With DFT (PBE), we obtain for BaCaRuO4 (space group I4mm) (remark: doubtful) an average distance from the Ba site to the atoms in its nearest-neighbour shell of 2.502 Å.